Q: What does PBEsol (partly with r²SCAN force constants) + T-matrix and Boltzmann transport give for interstitial Si (Si_i) in corundum-type gallium(III) oxide (charge +4, no free-carrier scattering, 1e20 defects/cm³) (remark: the same calculation in r2SCAN missed its lab check on dopants that give free carriers; the defect's scattering is probably a little low)?
A: The average rate of phonon scattering by defects at 1.5 THz is 16 ns⁻¹, the average rate of phonon scattering by defects at 2 THz is 53 ns⁻¹, the average rate of phonon scattering by defects at 3 THz is 310 ns⁻¹, the average rate of phonon scattering by defects at 4 THz is 170 ns⁻¹, the average rate of phonon scattering by defects at 6 THz is 210 ns⁻¹ and the average rate of phonon scattering by defects at 8 THz is 250 ns⁻¹.

Q: What does HSE06 (partly with r²SCAN force constants) + T-matrix and Boltzmann transport give for Sc on Ga's site in ZnInGaO4 [R3m] (ordered model, neutral, 1e20 defects/cm³) (remark: the same calculation in r2SCAN missed its lab check; the real, disordered material conducts heat much less well)?
A: The average rate of phonon scattering by defects at 0.5 THz is 0.0018 ns⁻¹.

Q: What does PBEsol (partly with r²SCAN force constants) + T-matrix and Boltzmann transport give for a B atom occupying an As lattice site (BAs) in aluminum arsenide (neutral, 2 unpaired electrons, 1e20 defects/cm³) (remark: the same calculation in r2SCAN missed its lab check; leaves out scattering by the defect's spin or reorientation; rough, as its electronic state depends on the k-points; sensitive to a small gap between the defect's levels)?
A: The average rate of phonon scattering by defects at 0.5 THz is 0.14 ns⁻¹, the average rate of phonon scattering by defects at 1 THz is 3.3 ns⁻¹, the average rate of phonon scattering by defects at 1.5 THz is 32 ns⁻¹, the average rate of phonon scattering by defects at 2 THz is 80 ns⁻¹, the average rate of phonon scattering by defects at 3 THz is 120 ns⁻¹ and the average rate of phonon scattering by defects at 4 THz is 110 ns⁻¹.

Task: estimate the PBEsol (partly with r²SCAN force constants) + T-matrix and Boltzmann transport result for interstitial Ta (Ta_i) in 4H-silicon carbide (4H polytype, charge +3, no free-carrier scattering, 1e20 defects/cm³) (remark: the same calculation in r2SCAN missed its lab check on dopants that give free carriers; the defect's scattering is probably a little low; from a small supercell, whose images affect the defect strongly).
Answer: average rate of phonon scattering by defects at 2 THz 6.5 ns⁻¹, average rate of phonon scattering by defects at 3 THz 160 ns⁻¹, average rate of phonon scattering by defects at 4 THz 410 ns⁻¹, average rate of phonon scattering by defects at 6 THz 160 ns⁻¹, average rate of phonon scattering by defects at 8 THz 180 ns⁻¹ and average rate of phonon scattering by defects at 12 THz 210 ns⁻¹

Task: estimate the HSE06 (partly with r²SCAN force constants) + T-matrix and Boltzmann transport result for a N atom occupying an O lattice site (NO) in m-hafnia (threefold O site, charge +4, 1 unpaired electron, N relaxed off the site, like an interstitial beside a vacancy, no free-carrier scattering, 1e20 defects/cm³) (remark: the same calculation in r2SCAN missed its lab check on dopants that give free carriers; the defect's scattering is probably a little low; leaves out scattering by the defect's spin or reorientation; the host's anharmonic force constants fit less well than usual).
Answer: average rate of phonon scattering by defects at 1.5 THz 11 ns⁻¹, average rate of phonon scattering by defects at 2 THz 35 ns⁻¹, average rate of phonon scattering by defects at 3 THz 100 ns⁻¹, average rate of phonon scattering by defects at 4 THz 130 ns⁻¹, average rate of phonon scattering by defects at 6 THz 170 ns⁻¹ and average rate of phonon scattering by defects at 8 THz 170 ns⁻¹

Task: estimate the HSE06 (partly with r²SCAN force constants) + T-matrix and Boltzmann transport result for As on Si's site in beta-Si3N4 [P63/m] (charge -3, As relaxed off the site, like an interstitial beside a vacancy, no free-carrier scattering, 1e20 defects/cm³) (remark: the same calculation in r2SCAN missed its lab check on dopants that give free carriers; the defect's scattering is probably a little low; this method makes the pure crystal's conductivity far too high).
Answer: average rate of phonon scattering by defects at 2 THz 2.3 ns⁻¹, average rate of phonon scattering by defects at 3 THz 210 ns⁻¹, average rate of phonon scattering by defects at 4 THz 200 ns⁻¹, average rate of phonon scattering by defects at 6 THz 210 ns⁻¹, average rate of phonon scattering by defects at 8 THz 230 ns⁻¹ and average rate of phonon scattering by defects at 12 THz 200 ns⁻¹

Q: What does HSE06 (partly with r²SCAN force constants) + T-matrix and Boltzmann transport give for an Y atom occupying a B lattice site (YB) in cubic boron arsenide (charge +2, Y relaxed off the site, no free-carrier scattering, 1e20 defects/cm³) (remark: the same calculation in r2SCAN missed its lab check on dopants that give free carriers; rough, as its electronic state depends on the k-points; the force constants are rough)?
A: The average rate of phonon scattering by defects at 1.5 THz is 9.1 ns⁻¹, the average rate of phonon scattering by defects at 2 THz is 380 ns⁻¹, the average rate of phonon scattering by defects at 3 THz is 79 ns⁻¹, the average rate of phonon scattering by defects at 4 THz is 140 ns⁻¹, the average rate of phonon scattering by defects at 6 THz is 110 ns⁻¹ and the average rate of phonon scattering by defects at 8 THz is 120 ns⁻¹.